Relaxed structures from a DFT study of Pt(MeCp)Me3 adsorbed on fluorinated rutile SnO2(110), with 4.7 terminal F and 4.7 bridging F per nm²

They can include metastable forms and reference structures, such as a clean host or a free molecule. Learned potentials proposed many of the starting structures, and made any amorphous part.

A slab (C9F24H16O84PtSn48), relaxed in r2SCAN+rVV10 with the first 78 atoms held:
182
Lattice="11.7086 0 0 4.0184 10.9974 0 0 0 35" pbc="T T F"
F 2.622 1.834 5.001
F 5.241 3.667 5.001
F 7.865 5.499 5.001
F 10.487 7.33 5.001
F 13.108 9.16 5.001
F 4.019 10.996 5
F 7.162 0.92 5.77
F 9.783 2.751 5.77
F 12.404 4.586 5.769
F 3.317 6.419 5.77
F 5.939 8.251 5.77
F 8.559 10.085 5.769
Sn 11.705 0.003 6.897
Sn 2.618 1.837 6.897
Sn 5.239 3.67 6.898
Sn 7.86 5.502 6.898
Sn 10.481 7.336 6.897
Sn 13.102 9.168 6.897
O 9.626 0.186 7.003
O 4.697 1.655 7.011
O 12.247 2.019 7.004
O 7.318 3.487 7.01
O 3.159 3.853 7.006
O 9.939 5.321 7.011
O 5.781 5.686 7.006
O 12.559 7.154 7.012
O 8.402 7.519 7.005
O 3.473 8.987 7.01
O 11.023 9.352 7.005
O 6.094 10.82 7.011
Sn 5.851 0.004 7.1
Sn 8.472 1.837 7.101
Sn 11.093 3.67 7.098
Sn 13.714 5.503 7.1
Sn 4.627 7.336 7.1
Sn 7.248 9.169 7.099
O 7.161 0.921 8.353
O 9.782 2.755 8.352
O 12.402 4.587 8.352
O 3.316 6.42 8.352
O 5.937 8.254 8.352
O 8.558 10.087 8.352
O 11.704 0.006 8.982
O 2.617 1.838 8.983
O 5.239 3.671 8.984
O 7.86 5.503 8.984
O 10.481 7.336 8.983
O 13.102 9.17 8.983
Sn 1.308 0.92 10.277
Sn 3.929 2.753 10.277
Sn 6.55 4.586 10.278
Sn 9.171 6.419 10.278
Sn 11.792 8.252 10.277
Sn 14.413 10.085 10.277
O 9.217 0.771 10.363
Sn 7.162 0.921 10.416
O 5.106 1.071 10.364
O 11.839 2.604 10.364
Sn 9.783 2.753 10.415
O 7.727 2.903 10.363
O 2.751 4.437 10.364
Sn 12.404 4.586 10.414
O 10.348 4.736 10.364
O 5.373 6.27 10.362
Sn 3.317 6.42 10.415
O 12.969 6.569 10.362
O 7.994 8.103 10.363
Sn 5.938 8.252 10.415
O 3.882 8.402 10.363
O 10.614 9.936 10.362
Sn 8.559 10.085 10.415
O 6.503 10.235 10.362
O 11.706 0.004 11.594
O 2.618 1.837 11.595
O 5.239 3.671 11.595
O 7.86 5.504 11.595
O 10.482 7.336 11.595
O 13.102 9.169 11.594
O 7.161 0.921 12.463
O 9.783 2.753 12.462
O 12.406 4.585 12.462
O 3.318 6.419 12.463
O 5.937 8.252 12.463
O 8.558 10.086 12.462
Sn 11.703 0.002 13.625
Sn 2.619 1.837 13.622
Sn 5.241 3.671 13.625
Sn 7.862 5.504 13.628
Sn 10.482 7.336 13.63
Sn 13.102 9.168 13.63
O 9.648 0.152 13.703
O 4.675 1.689 13.703
O 12.27 1.984 13.707
O 7.297 3.522 13.705
O 3.185 3.82 13.704
O 9.918 5.354 13.704
O 5.807 5.653 13.707
O 12.538 7.186 13.706
O 8.427 7.486 13.706
O 3.448 9.018 13.703
O 11.047 9.318 13.707
O 6.069 10.852 13.707
Sn 5.851 0.005 13.774
Sn 8.472 1.837 13.774
Sn 11.094 3.669 13.772
Sn 13.716 5.503 13.774
Sn 4.627 7.335 13.777
Sn 7.247 9.169 13.775
O 7.162 0.921 15.086
O 9.783 2.752 15.083
O 12.403 4.588 15.082
O 3.316 6.42 15.088
O 5.937 8.253 15.087
O 8.56 10.084 15.083
O 2.621 1.836 15.691
O 5.246 3.673 15.7
O 7.869 5.507 15.706
O 10.484 7.336 15.711
O 13.102 9.166 15.712
O 15.711 10.991 15.702
Sn 1.303 0.916 16.919
Sn 3.931 2.755 16.93
Sn 6.557 4.591 16.94
Sn 9.175 6.421 16.957
Sn 11.793 8.251 16.956
Sn 14.409 10.081 16.96
O 9.236 0.735 17.096
O 5.08 1.104 17.08
O 11.861 2.568 17.07
O 7.71 2.936 17.086
O 2.775 4.4 17.075
O 10.328 4.768 17.09
O 5.399 6.24 17.084
O 12.948 6.597 17.101
O 8.018 8.072 17.091
O 3.855 8.43 17.099
O 10.637 9.905 17.094
O 6.48 10.269 17.074
Sn 7.159 0.923 17.162
Sn 9.784 2.752 17.158
Sn 12.405 4.583 17.156
Sn 3.32 6.415 17.167
Sn 5.938 8.254 17.165
Sn 8.558 10.085 17.158
F 11.712 0.013 18.295
F 2.602 1.841 18.258
F 5.251 3.669 18.285
F 7.863 5.502 18.299
F 10.484 7.336 18.304
F 13.099 9.166 18.307
F 7.111 0.954 19.081
F 9.82 2.733 19.074
F 12.409 4.537 19.075
F 3.333 6.354 19.082
F 5.937 8.283 19.078
F 8.548 10.115 19.076
H 11.829 2.242 20.242
H 5.211 1.17 20.577
C 4.283 1.691 20.772
H 4.894 3.86 20.781
H 2.797 0.035 20.901
C 4.111 3.123 20.864
C 3.004 1.094 20.952
C 2.042 2.129 21.109
C 2.741 3.392 21.067
H 2.28 4.367 21.104
C 12.285 1.969 21.203
H 12 0.945 21.441
H 11.848 2.653 21.932
Pt 3.577 2.244 22.911
H 5.125 0.34 23.712
H 5.6 3.513 23.879
H 4.186 4.598 23.901
H 1.3 1.63 24.034
C 4.191 0.714 24.137
H 1.571 3.401 24.124
C 4.537 3.591 24.125
H 7.47 10.91 24.136
C 2.015 2.417 24.267
H 4.357 1.058 25.157
H 4.39 3.373 25.181
H 2.376 2.309 25.286

A slab (C9F24H16O84PtSn48), relaxed in r2SCAN+rVV10 with the first 78 atoms held:
182
Lattice="11.7086 0 0 4.0184 10.9974 0 0 0 35" pbc="T T F"
F 2.622 1.834 5.001
F 5.241 3.667 5.001
F 7.865 5.499 5.001
F 10.487 7.33 5.001
F 13.108 9.16 5.001
F 4.019 10.996 5
F 7.162 0.92 5.77
F 9.783 2.751 5.77
F 12.404 4.586 5.769
F 3.317 6.419 5.77
F 5.939 8.251 5.77
F 8.559 10.085 5.769
Sn 11.705 0.003 6.897
Sn 2.618 1.837 6.897
Sn 5.239 3.67 6.898
Sn 7.86 5.502 6.898
Sn 10.481 7.336 6.897
Sn 13.102 9.168 6.897
O 9.626 0.186 7.003
O 4.697 1.655 7.011
O 12.247 2.019 7.004
O 7.318 3.487 7.01
O 3.159 3.853 7.006
O 9.939 5.321 7.011
O 5.781 5.686 7.006
O 12.559 7.154 7.012
O 8.402 7.519 7.005
O 3.473 8.987 7.01
O 11.023 9.352 7.005
O 6.094 10.82 7.011
Sn 5.851 0.004 7.1
Sn 8.472 1.837 7.101
Sn 11.093 3.67 7.098
Sn 13.714 5.503 7.1
Sn 4.627 7.336 7.1
Sn 7.248 9.169 7.099
O 7.161 0.921 8.353
O 9.782 2.755 8.352
O 12.402 4.587 8.352
O 3.316 6.42 8.352
O 5.937 8.254 8.352
O 8.558 10.087 8.352
O 11.704 0.006 8.982
O 2.617 1.838 8.983
O 5.239 3.671 8.984
O 7.86 5.503 8.984
O 10.481 7.336 8.983
O 13.102 9.17 8.983
Sn 1.308 0.92 10.277
Sn 3.929 2.753 10.277
Sn 6.55 4.586 10.278
Sn 9.171 6.419 10.278
Sn 11.792 8.252 10.277
Sn 14.413 10.085 10.277
O 9.217 0.771 10.363
Sn 7.162 0.921 10.416
O 5.106 1.071 10.364
O 11.839 2.604 10.364
Sn 9.783 2.753 10.415
O 7.727 2.903 10.363
O 2.751 4.437 10.364
Sn 12.404 4.586 10.414
O 10.348 4.736 10.364
O 5.373 6.27 10.362
Sn 3.317 6.42 10.415
O 12.969 6.569 10.362
O 7.994 8.103 10.363
Sn 5.938 8.252 10.415
O 3.882 8.402 10.363
O 10.614 9.936 10.362
Sn 8.559 10.085 10.415
O 6.503 10.235 10.362
O 11.706 0.004 11.594
O 2.618 1.837 11.595
O 5.239 3.671 11.595
O 7.86 5.504 11.595
O 10.482 7.336 11.595
O 13.102 9.169 11.594
O 7.162 0.92 12.463
O 9.784 2.753 12.462
O 12.404 4.587 12.463
O 3.315 6.42 12.463
O 5.936 8.254 12.462
O 8.559 10.086 12.462
Sn 11.705 0.005 13.622
Sn 2.621 1.84 13.625
Sn 5.24 3.671 13.631
Sn 7.86 5.503 13.63
Sn 10.479 7.335 13.628
Sn 13.101 9.168 13.624
O 9.649 0.153 13.702
O 4.676 1.689 13.704
O 12.273 1.987 13.707
O 7.295 3.521 13.707
O 3.185 3.821 13.704
O 9.915 5.353 13.705
O 5.804 5.653 13.706
O 12.535 7.186 13.706
O 8.424 7.485 13.704
O 3.449 9.019 13.703
O 11.045 9.317 13.705
O 6.072 10.855 13.707
Sn 5.852 0.005 13.774
Sn 8.473 1.837 13.774
Sn 11.095 3.67 13.775
Sn 13.714 5.503 13.777
Sn 4.626 7.336 13.774
Sn 7.248 9.17 13.773
O 7.162 0.921 15.086
O 9.782 2.755 15.084
O 12.405 4.586 15.087
O 3.317 6.419 15.088
O 5.939 8.25 15.082
O 8.559 10.087 15.083
O 11.703 0.005 15.691
O 2.631 1.847 15.703
O 5.24 3.673 15.713
O 7.858 5.503 15.712
O 10.473 7.331 15.706
O 13.097 9.166 15.699
Sn 1.312 0.925 16.919
Sn 11.785 8.248 16.939
Sn 14.411 10.084 16.93
Sn 3.933 2.758 16.96
Sn 6.55 4.588 16.956
Sn 9.168 6.417 16.957
O 9.244 0.737 17.078
O 5.088 1.106 17.097
O 11.862 2.57 17.074
O 7.705 2.933 17.096
O 2.779 4.409 17.099
O 10.323 4.766 17.092
O 5.394 6.242 17.1
O 12.943 6.599 17.084
O 8.014 8.071 17.09
O 3.859 8.438 17.075
O 10.632 9.902 17.085
O 6.481 10.27 17.07
Sn 7.164 0.918 17.162
Sn 9.784 2.753 17.159
Sn 12.405 4.585 17.165
Sn 3.314 6.424 17.167
Sn 5.937 8.255 17.156
Sn 8.558 10.087 17.158
F 0.013 0 18.258
F 2.612 1.828 18.295
F 5.243 3.673 18.307
F 7.858 5.502 18.305
F 10.48 7.337 18.298
F 13.09 9.17 18.283
F 7.212 0.886 19.081
F 9.796 2.718 19.077
F 12.405 4.557 19.078
F 3.3 6.485 19.082
F 5.934 8.299 19.075
F 8.521 10.105 19.075
H 6.499 10.59 20.24
H 9.092 0.624 20.58
C 10.023 0.108 20.773
H 13.447 8.932 20.771
H 11.498 1.774 20.91
C 14.224 9.675 20.858
C 11.297 0.714 20.956
H 4.356 8.443 21.091
C 3.887 9.414 21.059
C 4.577 10.681 21.108
C 6.041 10.852 21.203
H 2.3 0.879 21.45
H 6.484 10.166 21.926
Pt 14.751 10.546 22.909
H 9.164 1.434 23.713
H 14.168 8.177 23.879
H 12.744 9.25 23.876
H 1.298 0.178 24.028
C 10.098 1.063 24.143
C 13.809 9.179 24.116
H 5.055 9.403 24.126
H 10.831 1.87 24.157
C 4.606 10.385 24.265
H 9.925 0.708 25.158
H 13.96 9.387 25.173
H 4.245 10.497 25.283

A slab (C9F24H16O84PtSn48), relaxed in r2SCAN+rVV10 with the first 78 atoms held:
182
Lattice="11.7086 0 0 4.0184 10.9974 0 0 0 35" pbc="T T F"
F 2.622 1.834 5.001
F 5.241 3.667 5.001
F 7.865 5.499 5.001
F 10.487 7.33 5.001
F 13.108 9.16 5.001
F 4.019 10.996 5
F 7.162 0.92 5.77
F 9.783 2.751 5.77
F 12.404 4.586 5.769
F 3.317 6.419 5.77
F 5.939 8.251 5.77
F 8.559 10.085 5.769
Sn 11.705 0.003 6.897
Sn 2.618 1.837 6.897
Sn 5.239 3.67 6.898
Sn 7.86 5.502 6.898
Sn 10.481 7.336 6.897
Sn 13.102 9.168 6.897
O 9.626 0.186 7.003
O 4.697 1.655 7.011
O 12.247 2.019 7.004
O 7.318 3.487 7.01
O 3.159 3.853 7.006
O 9.939 5.321 7.011
O 5.781 5.686 7.006
O 12.559 7.154 7.012
O 8.402 7.519 7.005
O 3.473 8.987 7.01
O 11.023 9.352 7.005
O 6.094 10.82 7.011
Sn 5.851 0.004 7.1
Sn 8.472 1.837 7.101
Sn 11.093 3.67 7.098
Sn 13.714 5.503 7.1
Sn 4.627 7.336 7.1
Sn 7.248 9.169 7.099
O 7.161 0.921 8.353
O 9.782 2.755 8.352
O 12.402 4.587 8.352
O 3.316 6.42 8.352
O 5.937 8.254 8.352
O 8.558 10.087 8.352
O 11.704 0.006 8.982
O 2.617 1.838 8.983
O 5.239 3.671 8.984
O 7.86 5.503 8.984
O 10.481 7.336 8.983
O 13.102 9.17 8.983
Sn 1.308 0.92 10.277
Sn 3.929 2.753 10.277
Sn 6.55 4.586 10.278
Sn 9.171 6.419 10.278
Sn 11.792 8.252 10.277
Sn 14.413 10.085 10.277
O 9.217 0.771 10.363
Sn 7.162 0.921 10.416
O 5.106 1.071 10.364
O 11.839 2.604 10.364
Sn 9.783 2.753 10.415
O 7.727 2.903 10.363
O 2.751 4.437 10.364
Sn 12.404 4.586 10.414
O 10.348 4.736 10.364
O 5.373 6.27 10.362
Sn 3.317 6.42 10.415
O 12.969 6.569 10.362
O 7.994 8.103 10.363
Sn 5.938 8.252 10.415
O 3.882 8.402 10.363
O 10.614 9.936 10.362
Sn 8.559 10.085 10.415
O 6.503 10.235 10.362
O 11.706 0.004 11.594
O 2.618 1.837 11.595
O 5.239 3.671 11.595
O 7.86 5.504 11.595
O 10.482 7.336 11.595
O 13.102 9.169 11.594
O 7.163 0.919 12.463
O 9.785 2.751 12.463
O 12.406 4.584 12.462
O 3.316 6.418 12.462
O 5.938 8.252 12.461
O 8.561 10.086 12.462
Sn 11.705 0.003 13.624
Sn 2.621 1.838 13.625
Sn 5.241 3.67 13.63
Sn 7.861 5.502 13.629
Sn 10.482 7.334 13.629
Sn 13.102 9.167 13.628
O 9.649 0.152 13.706
O 4.676 1.688 13.702
O 12.273 1.985 13.712
O 7.296 3.521 13.705
O 3.186 3.82 13.706
O 9.916 5.353 13.704
O 5.805 5.652 13.707
O 12.537 7.185 13.703
O 8.426 7.485 13.707
O 3.449 9.018 13.701
O 11.046 9.317 13.708
O 6.072 10.853 13.707
Sn 5.853 0.005 13.776
Sn 8.473 1.836 13.776
Sn 11.095 3.669 13.774
Sn 13.715 5.502 13.775
Sn 4.626 7.335 13.77
Sn 7.25 9.169 13.768
O 7.161 0.922 15.088
O 9.783 2.755 15.083
O 12.404 4.588 15.085
O 3.317 6.422 15.086
O 5.936 8.255 15.077
O 8.555 10.088 15.083
O 2.633 1.84 15.702
O 5.244 3.667 15.711
O 7.863 5.499 15.709
O 10.483 7.329 15.708
O 13.104 9.159 15.706
O 15.723 10.991 15.699
Sn 1.31 0.925 16.916
Sn 14.411 10.081 16.946
Sn 3.935 2.754 16.957
Sn 6.554 4.583 16.953
Sn 9.173 6.415 16.952
Sn 11.79 8.248 16.951
O 9.244 0.734 17.075
O 5.083 1.1 17.095
O 11.865 2.571 17.069
O 7.709 2.933 17.093
O 2.779 4.403 17.087
O 10.328 4.764 17.094
O 5.399 6.237 17.083
O 12.949 6.597 17.093
O 8.017 8.068 17.078
Sn 5.943 8.247 17.143
O 3.864 8.436 17.094
O 10.634 9.899 17.081
O 6.477 10.268 17.093
Sn 7.165 0.917 17.166
Sn 9.785 2.75 17.158
Sn 12.406 4.585 17.161
Sn 3.318 6.417 17.162
Sn 8.562 10.083 17.157
F 11.715 0.021 18.283
F 2.61 1.831 18.297
F 5.243 3.673 18.304
F 7.86 5.506 18.302
F 10.477 7.334 18.3
F 13.095 9.167 18.297
F 7.178 0.898 19.076
F 9.816 2.711 19.072
F 12.422 4.559 19.076
F 3.339 6.44 19.078
F 5.949 8.262 19.068
F 8.527 10.066 19.075
H 6.042 10.632 19.784
H 3.629 8.928 19.897
H 11.507 1.477 20.26
H 1.057 2.633 20.607
H 14.467 10.379 20.555
C 14.843 9.374 20.756
C 6.074 10.78 20.85
H 5.122 7.318 21.032
C 12.158 1.841 21.057
H 14.042 8.728 21.105
H 7.509 9.213 21.442
C 1.313 0.774 21.61
C 6.849 10.015 21.733
H 11.534 2.296 21.825
C 4.686 7.557 22.001
H 3.7 7.106 22.082
Pt 4.605 9.604 22.208
H 5.335 7.219 22.813
C 1.629 0.553 22.976
C 6.597 10.489 23.064
H 14.195 8.534 23.39
H 14.104 10.308 23.43
C 14.767 9.447 23.54
H 1.233 1.12 23.805
H 7.05 10.113 23.969
H 3.49 9.455 24.544

A slab (C9F24H16O84PtSn48), relaxed in r2SCAN+rVV10 with the first 78 atoms held:
182
Lattice="11.7086 0 0 4.0184 10.9974 0 0 0 35" pbc="T T F"
F 2.622 1.834 5.001
F 5.241 3.667 5.001
F 7.865 5.499 5.001
F 10.487 7.33 5.001
F 13.108 9.16 5.001
F 4.019 10.996 5
F 7.162 0.92 5.77
F 9.783 2.751 5.77
F 12.404 4.586 5.769
F 3.317 6.419 5.77
F 5.939 8.251 5.77
F 8.559 10.085 5.769
Sn 11.705 0.003 6.897
Sn 2.618 1.837 6.897
Sn 5.239 3.67 6.898
Sn 7.86 5.502 6.898
Sn 10.481 7.336 6.897
Sn 13.102 9.168 6.897
O 9.626 0.186 7.003
O 4.697 1.655 7.011
O 12.247 2.019 7.004
O 7.318 3.487 7.01
O 3.159 3.853 7.006
O 9.939 5.321 7.011
O 5.781 5.686 7.006
O 12.559 7.154 7.012
O 8.402 7.519 7.005
O 3.473 8.987 7.01
O 11.023 9.352 7.005
O 6.094 10.82 7.011
Sn 5.851 0.004 7.1
Sn 8.472 1.837 7.101
Sn 11.093 3.67 7.098
Sn 13.714 5.503 7.1
Sn 4.627 7.336 7.1
Sn 7.248 9.169 7.099
O 7.161 0.921 8.353
O 9.782 2.755 8.352
O 12.402 4.587 8.352
O 3.316 6.42 8.352
O 5.937 8.254 8.352
O 8.558 10.087 8.352
O 11.704 0.006 8.982
O 2.617 1.838 8.983
O 5.239 3.671 8.984
O 7.86 5.503 8.984
O 10.481 7.336 8.983
O 13.102 9.17 8.983
Sn 1.308 0.92 10.277
Sn 3.929 2.753 10.277
Sn 6.55 4.586 10.278
Sn 9.171 6.419 10.278
Sn 11.792 8.252 10.277
Sn 14.413 10.085 10.277
O 9.217 0.771 10.363
Sn 7.162 0.921 10.416
O 5.106 1.071 10.364
O 11.839 2.604 10.364
Sn 9.783 2.753 10.415
O 7.727 2.903 10.363
O 2.751 4.437 10.364
Sn 12.404 4.586 10.414
O 10.348 4.736 10.364
O 5.373 6.27 10.362
Sn 3.317 6.42 10.415
O 12.969 6.569 10.362
O 7.994 8.103 10.363
Sn 5.938 8.252 10.415
O 3.882 8.402 10.363
O 10.614 9.936 10.362
Sn 8.559 10.085 10.415
O 6.503 10.235 10.362
O 11.706 0.004 11.594
O 2.618 1.837 11.595
O 5.239 3.671 11.595
O 7.86 5.504 11.595
O 10.482 7.336 11.595
O 13.102 9.169 11.594
O 7.162 0.919 12.463
O 9.783 2.753 12.462
O 12.403 4.588 12.462
O 3.316 6.422 12.462
O 5.938 8.253 12.463
O 8.558 10.084 12.463
Sn 11.708 0.007 13.625
Sn 2.619 1.838 13.631
Sn 5.238 3.67 13.63
Sn 7.858 5.502 13.628
Sn 10.48 7.335 13.625
Sn 13.102 9.169 13.622
O 9.652 0.154 13.706
O 4.674 1.688 13.707
O 12.272 1.989 13.703
O 7.294 3.52 13.704
O 3.183 3.82 13.706
O 9.913 5.353 13.706
O 5.803 5.652 13.705
O 12.536 7.187 13.703
O 8.423 7.484 13.706
O 3.451 9.022 13.707
O 11.046 9.318 13.703
O 6.073 10.854 13.704
Sn 5.85 0.003 13.774
Sn 8.473 1.837 13.773
Sn 11.094 3.671 13.773
Sn 13.714 5.504 13.774
Sn 4.627 7.337 13.775
Sn 7.248 9.169 13.777
O 7.159 0.923 15.082
O 9.784 2.753 15.083
O 12.403 4.587 15.085
O 3.317 6.418 15.084
O 5.937 8.254 15.087
O 8.558 10.087 15.088
O 0.01 0.014 15.702
O 2.62 1.838 15.713
O 5.237 3.669 15.712
O 7.851 5.498 15.706
O 10.475 7.333 15.699
O 13.101 9.168 15.691
Sn 9.163 6.415 16.939
Sn 11.789 8.252 16.93
Sn 14.418 10.089 16.919
Sn 1.312 0.924 16.96
Sn 3.928 2.754 16.956
Sn 6.545 4.585 16.957
O 9.242 0.739 17.07
O 5.085 1.101 17.1
O 11.866 2.576 17.097
O 7.703 2.934 17.088
O 2.771 4.407 17.097
O 10.321 4.764 17.084
O 5.39 6.237 17.094
O 12.944 6.606 17.078
O 8.012 8.069 17.084
O 3.857 8.437 17.073
O 10.641 9.903 17.077
O 6.484 10.271 17.099
Sn 7.163 0.92 17.155
Sn 9.783 2.753 17.158
Sn 12.401 4.591 17.162
Sn 3.315 6.423 17.16
Sn 5.935 8.254 17.166
Sn 8.561 10.082 17.167
F 11.694 0.003 18.295
F 2.621 1.84 18.307
F 5.237 3.669 18.305
F 7.859 5.502 18.298
F 10.477 7.323 18.284
F 13.104 9.187 18.258
F 7.201 0.908 19.074
F 9.787 2.712 19.074
F 12.384 4.647 19.08
F 3.28 6.451 19.078
F 5.911 8.263 19.078
F 8.613 10.048 19.082
H 9.532 0.655 20.253
H 12.685 6.519 20.571
C 12.54 7.573 20.767
H 10.297 7.802 20.769
C 11.271 8.259 20.857
H 14.625 8.349 20.904
C 13.564 8.543 20.954
C 11.522 9.631 21.065
C 12.953 9.819 21.112
H 10.784 10.417 21.103
C 9.621 0.125 21.211
H 10.678 0.014 21.447
H 9.147 0.779 21.945
Pt 12.28 8.421 22.907
H 13.457 6.264 23.694
H 10.342 7.021 23.873
H 9.868 8.739 23.897
H 13.708 10.294 24.039
C 13.466 7.268 24.125
H 14.487 7.648 24.125
C 10.67 8.035 24.12
H 11.965 10.707 24.137
C 12.71 9.925 24.272
H 13.085 7.238 25.145
H 10.926 8.088 25.176
H 12.679 9.542 25.289

A slab (C9F24H16O84PtSn48), relaxed in r2SCAN+rVV10 with the first 78 atoms held:
182
Lattice="11.7086 0 0 4.0184 10.9974 0 0 0 35" pbc="T T F"
F 2.622 1.834 5.001
F 5.241 3.667 5.001
F 7.865 5.499 5.001
F 10.487 7.33 5.001
F 13.108 9.16 5.001
F 4.019 10.996 5
F 7.162 0.92 5.77
F 9.783 2.751 5.77
F 12.404 4.586 5.769
F 3.317 6.419 5.77
F 5.939 8.251 5.77
F 8.559 10.085 5.769
Sn 11.705 0.003 6.897
Sn 2.618 1.837 6.897
Sn 5.239 3.67 6.898
Sn 7.86 5.502 6.898
Sn 10.481 7.336 6.897
Sn 13.102 9.168 6.897
O 9.626 0.186 7.003
O 4.697 1.655 7.011
O 12.247 2.019 7.004
O 7.318 3.487 7.01
O 3.159 3.853 7.006
O 9.939 5.321 7.011
O 5.781 5.686 7.006
O 12.559 7.154 7.012
O 8.402 7.519 7.005
O 3.473 8.987 7.01
O 11.023 9.352 7.005
O 6.094 10.82 7.011
Sn 5.851 0.004 7.1
Sn 8.472 1.837 7.101
Sn 11.093 3.67 7.098
Sn 13.714 5.503 7.1
Sn 4.627 7.336 7.1
Sn 7.248 9.169 7.099
O 7.161 0.921 8.353
O 9.782 2.755 8.352
O 12.402 4.587 8.352
O 3.316 6.42 8.352
O 5.937 8.254 8.352
O 8.558 10.087 8.352
O 11.704 0.006 8.982
O 2.617 1.838 8.983
O 5.239 3.671 8.984
O 7.86 5.503 8.984
O 10.481 7.336 8.983
O 13.102 9.17 8.983
Sn 1.308 0.92 10.277
Sn 3.929 2.753 10.277
Sn 6.55 4.586 10.278
Sn 9.171 6.419 10.278
Sn 11.792 8.252 10.277
Sn 14.413 10.085 10.277
O 9.217 0.771 10.363
Sn 7.162 0.921 10.416
O 5.106 1.071 10.364
O 11.839 2.604 10.364
Sn 9.783 2.753 10.415
O 7.727 2.903 10.363
O 2.751 4.437 10.364
Sn 12.404 4.586 10.414
O 10.348 4.736 10.364
O 5.373 6.27 10.362
Sn 3.317 6.42 10.415
O 12.969 6.569 10.362
O 7.994 8.103 10.363
Sn 5.938 8.252 10.415
O 3.882 8.402 10.363
O 10.614 9.936 10.362
Sn 8.559 10.085 10.415
O 6.503 10.235 10.362
O 11.706 0.004 11.594
O 2.618 1.837 11.595
O 5.239 3.671 11.595
O 7.86 5.504 11.595
O 10.482 7.336 11.595
O 13.102 9.169 11.594
O 7.163 0.919 12.463
O 9.783 2.753 12.462
O 12.404 4.588 12.462
O 3.316 6.422 12.462
O 5.938 8.253 12.463
O 8.559 10.084 12.463
Sn 11.709 0.006 13.625
Sn 2.619 1.838 13.631
Sn 5.239 3.67 13.63
Sn 7.858 5.502 13.628
Sn 10.48 7.335 13.625
Sn 13.103 9.169 13.622
O 9.652 0.154 13.707
O 4.674 1.688 13.706
O 12.273 1.988 13.703
O 7.294 3.52 13.704
O 3.183 3.82 13.707
O 9.914 5.353 13.705
O 5.803 5.652 13.706
O 12.536 7.186 13.702
O 8.424 7.484 13.706
O 3.451 9.022 13.706
O 11.046 9.317 13.704
O 6.073 10.854 13.703
Sn 5.85 0.003 13.775
Sn 8.473 1.837 13.774
Sn 11.094 3.671 13.773
Sn 13.714 5.503 13.773
Sn 4.628 7.337 13.775
Sn 7.249 9.169 13.777
O 7.16 0.923 15.083
O 9.784 2.754 15.083
O 12.403 4.587 15.085
O 3.317 6.418 15.083
O 5.937 8.254 15.087
O 8.558 10.087 15.088
O 0.011 0.013 15.702
O 2.621 1.837 15.712
O 5.238 3.668 15.711
O 7.853 5.496 15.706
O 10.477 7.331 15.7
O 13.102 9.166 15.691
Sn 9.164 6.414 16.94
Sn 11.79 8.251 16.93
Sn 14.419 10.088 16.918
Sn 1.313 0.923 16.96
Sn 3.93 2.753 16.956
Sn 6.546 4.584 16.957
O 9.243 0.739 17.069
O 5.087 1.1 17.101
O 11.867 2.575 17.096
O 7.704 2.933 17.09
O 2.772 4.406 17.094
O 10.322 4.764 17.086
O 5.392 6.237 17.091
O 12.946 6.606 17.08
O 8.013 8.068 17.084
O 3.857 8.435 17.074
O 10.641 9.901 17.075
O 6.486 10.27 17.099
Sn 7.165 0.919 17.157
Sn 9.784 2.752 17.158
Sn 12.403 4.59 17.162
Sn 3.317 6.421 17.157
Sn 5.936 8.254 17.165
Sn 8.562 10.081 17.167
F 11.695 0.002 18.294
F 2.622 1.84 18.307
F 5.238 3.669 18.304
F 7.86 5.501 18.299
F 10.478 7.324 18.285
F 13.104 9.187 18.258
F 7.207 0.899 19.076
F 9.79 2.71 19.074
F 12.39 4.645 19.08
F 3.292 6.439 19.076
F 5.91 8.263 19.078
F 8.615 10.047 19.082
H 9.574 0.641 20.25
H 12.802 6.494 20.567
C 12.641 7.545 20.766
H 10.396 7.74 20.778
C 11.363 8.211 20.862
H 14.716 8.351 20.891
C 13.652 8.529 20.947
C 11.596 9.588 21.07
C 13.022 9.796 21.109
H 10.847 10.363 21.113
C 9.674 0.111 21.207
H 10.734 0.012 21.437
H 9.195 0.758 21.944
Pt 12.379 8.381 22.906
H 13.53 6.201 23.666
H 10.431 7.011 23.894
H 9.985 8.735 23.926
H 13.855 10.226 24.023
C 13.56 7.202 24.104
H 2.879 7.566 24.093
C 10.779 8.018 24.138
H 12.119 10.664 24.152
C 12.857 9.871 24.271
H 13.191 7.172 25.128
H 11.048 8.066 25.191
H 12.837 9.484 25.286
